We ran r2SCAN on La3Mn2Si2N3 (I4/mmm) and found that its La 5d partial density of states at the Fermi level per eV per La atom is 0.14, its La 4f partial density of states at the Fermi level per eV per La atom is 0.020, its Mn 3d partial density of states at the Fermi level per eV per Mn atom is 0.39, its Si 3p partial density of states at the Fermi level per eV per Si atom is 0.14 and its N 2p partial density of states at the Fermi level per eV per N atom is 0.029.